Simulation summary

crystal & system & method & remark & result \\
\hline
chlorinated (-111) face of monoclinic-phase HfO2 with 2.3 singly coordinated and 6.9 bridging Cl ligands per nm² & reaction Cl* + HfCp(NMe2)3 → NMe2* + Hf(C5H5)Cl(NMe2)2 (HfCp(NMe2)3 = (cyclopentadienyl)tris(dimethylamido)hafnium), 1.31 nm² cell, gas at 10 Pa & transition-state theory on HSE06-D3(BJ)//r²SCAN+rVV10 & not checked against measurements; includes the strain of a crowded layer & activation energy from the local Arrhenius slope for gaseous product desorption at 250 °C 0.81 eV; log10[k_des(product) (s⁻¹)] at 250 °C 10.2 \\
a-Al2O3 with an OH site density of 7.2 sites/nm² & reaction O-H* + AlMe2(OiPr) → O-AlMe2* + iPrOH (AlMe2(OiPr) = isopropoxodimethylaluminium) at a full inhibitor layer of (dimethylamino)trimethylsilane (bound by SiMe3(NMe2) + H* → SiC3H9* + C2H7N; 2.7 per nm²), 1.11 nm² cell & ωB97M-V//r²SCAN+rVV10 & not checked against measurements; one patch of a glass that a learned potential made; the slab has a lower form; the top may be a constrained point on the way into the layer & ΔETS (vs. separated reactants) -0.34 eV; energy barrier with respect to the adsorbed state 1.10 eV; transition-state destabilization by the inhibitor (positive if raised), inhibited minus uninhibited surface at their respective best sites 1.99 eV \\
bare ruthenium(10-10) & MoO2Cl2 adsorbed on a full inhibitor layer of aniline (bound by aniline → C6H6N* + ½ H2; 3.3 per nm²), 0.92 nm² cell & r²SCAN+rVV10 & not checked against measurements; r2SCAN+rVV10's magnetism here may be an artefact; the inhibitors move aside, over an unknown barrier & non-dissociative adsorption energy (negative if bound) -1.12 eV \\
bare TiN(100) & reaction C7H5O2* → C7H5O* + O* at a full inhibitor layer of benzoic acid (bound by PhCOOH → C7H5O2* + ½ H2; 5.6 per nm²), 1.78 nm² cell & rev-vdW-DF2//r²SCAN+rVV10 & r2SCAN+rVV10 missed its lab check on layers' densities and losses; the products may lie far above their lowest places & ΔE_rxn to the adsorbed products 2.45 eV \\
Si0.5Ge0.5(100)-(2×1):H (1 H per dimer atom) & reaction MoCl5 → MoCl5* (in which the surface's Si-Ge bond parts), 1.22 nm² cell, gas at 10 Pa & transition-state theory on optB88-vdW//r²SCAN+rVV10 & r2SCAN+rVV10 missed its lab check on sticking probabilities; a structure isn't fully relaxed; one random arrangement of the alloy; other bonds change too; with estimated vibrations & log10[k(250 °C)/s⁻¹] for the adsorbed precursor state reacting 3.1 \\
amorphous SiO2 with 4.1 OH per nm² & reaction [C5H13O2Si]* + Ru(PhEt)(Et-chd) → [C5H13O2Si]Ru(PhEt)* + Et-chd (Ru(PhEt)(Et-chd) = (1-ethyl-1,4-cyclohexadiene)(ethylbenzene)ruthenium) at a full inhibitor layer of trimethoxy(propyl)silane (bound by Si(nPr)(OMe)3 + H* → SiC5H13O2* + CH4O; 2.8 per nm²), 1.45 nm² cell, gas at 10 Pa & transition-state theory on r²SCAN+rVV10 & not checked against measurements; from a constrained structure, not a true saddle; one patch of a glass that a learned potential made; the constraint may raise the top; the slab has a lower form; the true top may be higher; with estimated vibrations & log10[k(250 °C)/s⁻¹] for the adsorbed precursor state reacting -17.0 \\
bare molybdenum(110) & H2 adsorbed on a full inhibitor layer of trimethoxy(phenyl)silane (bound by SiPh(OMe)3 → SiC9H13O3* + ½ H2; 1.3 per nm²), 1.54 nm² cell & RPBE//r²SCAN+rVV10 & r2SCAN+rVV10 missed its lab check on layers' densities and losses & non-dissociative adsorption energy (negative if bound) -0.03 eV \\
bare tungsten(110) & TaCl5 adsorbed on a full inhibitor layer of aniline (bound by aniline → C6H6N* + ½ H2; 2.7 per nm²), less one molecule per cell,, 1.48 nm² cell, gas at 10 Pa & transition-state theory on r²SCAN+rVV10 & not checked against measurements; with estimated vibrations & common logarithm of the fraction of sites occupied by the intact molecule at equilibrium at 400 °C, disregarding reactions 0.0 \\
Si(110) surface with each topmost Si atom capped by one hydrogen atom & reaction GeCl4 → GeCl3* + Cl* (opening one of the surface's Si-Si bonds), 1.25 nm² cell & optB88-vdW//r²SCAN+rVV10 & not checked against measurements & reaction energy from the separated reactants to the adsorbed products 0.37 eV \\
bare copper(100) & reaction Ru(EtCp)2 → C14H17Ru* + H* (by C-H scission; Ru(EtCp)2 = bis(ethylcyclopentadienyl)ruthenium) at a full inhibitor layer of aniline (bound by aniline → C6H6N* + ½ H2; 3.9 per nm²), less one molecule per cell,, 1.01 nm² cell, gas at 10 Pa & transition-state theory on optB88-vdW//r²SCAN+rVV10 & not checked against measurements; assumes that the H is carried off; crowded by its periodic images; the inhibitors move aside, over an unknown barrier; with estimated vibrations & log10 of the net turnover frequency in s⁻¹ at 150 °C, neglecting competing reactions -3.2; log10 of the net turnover frequency in s⁻¹ at 250 °C, neglecting competing reactions -2.8; log10 of the net turnover frequency in s⁻¹ at 350 °C, neglecting competing reactions -2.4 \\
bare (100)-oriented Ge surface reconstructed into a p(2×2) pattern of tilted dimers & reaction Si2H6 → SiH3* + SiH3*, 1.28 nm² cell & optB88-vdW//r²SCAN+rVV10 & not checked against measurements & reaction energy from the separated reactants to the adsorbed products -1.49 eV \\
clean (001) surface of C54-TiSi2 & reaction Hf(NMe2)4 → C8H23HfN4* + H* (by C-H scission; Hf(NMe2)4 = tetrakis(dimethylamido)hafnium) at a full inhibitor layer of butylphosphonic acid (bound by BuPO3H2 → PC4H10O3* + H*; 3.8 per nm²), less one molecule per cell,, 1.57 nm² cell, gas at 10 Pa & transition-state theory on r²SCAN+rVV10 & not checked against measurements; assumes that the H is carried off; the slab has a lower form; with estimated vibrations & log10 of the net turnover frequency in s⁻¹ at 150 °C, neglecting competing reactions -8.0; log10 of the net turnover frequency in s⁻¹ at 250 °C, neglecting competing reactions -7.9; log10 of the net turnover frequency in s⁻¹ at 350 °C, neglecting competing reactions -7.7 \\
Mo native oxide, modeled as a-MoO3 with 4.1 OH/nm² & reaction [C2H5O]* + MoO2Cl2 → Cl* + [C2H5O]MoO2Cl at a full inhibitor layer of ethanol (bound by EtOH + OH* → C2H5O* + H2O; 3.4 per nm²), less one molecule per cell,, 1.46 nm² cell & ωB97M-V//r²SCAN+rVV10 & not checked against measurements; from a constrained structure, not a true saddle; one patch of a glass that a learned potential made; the constraint may raise the top; the products lie above the transition state & ΔETS (vs. separated reactants) -0.60 eV \\
β-Si3N4(0001) with 6.0 OH and 6.0 NH per nm², carrying the product of O-H* + Mo(PhEt)2 → O-Mo(PhEt)(PhEt·H)* & reaction Mo(PhEt)(PhEt·H)* + H2 → MoH(PhEt)* + PhEt·H2, 1.50 nm² cell & ωB97M-V//r²SCAN+rVV10 & not checked against measurements; a higher saddle may lie on the way; a lower path may exist; the reference surface relaxed to a lower form; the slab has a lower form; the surface rearranged as it relaxed & energy barrier with respect to the adsorbed state 1.38 eV; ΔETS (vs. separated reactants) 1.29 eV \\
OH-terminated amorphous TiO2 (4.1 OH per nm²) carrying O-Ru(C5H5)* formed via O-H* + RuCp2 → O-Ru(C5H5)* + CpH & reaction Ru(C5H5)* + H2 → RuH* + CpH, 1.46 nm² cell, gas at 10 Pa & transition-state theory on optB88-vdW//r²SCAN+rVV10 & not checked against measurements; a higher saddle may lie on the way; includes a rearrangement of the surface; one patch of a glass that a learned potential made; the adsorbed and transition states count from slightly different forms of the surface; the reference surface relaxed to a lower form; with estimated vibrations & log10[k(250 °C)/s⁻¹] for the adsorbed precursor state reacting 0.6 \\
bare rhodium(111) & reaction MoOCl4 → MoOCl3* + Cl*, 0.99 nm² cell & RPBE//r²SCAN+rVV10 & not checked against measurements; its electronic state is in doubt; r2SCAN+rVV10's magnetism here may be an artefact & reaction energy from the separated reactants to the adsorbed products -1.63 eV \\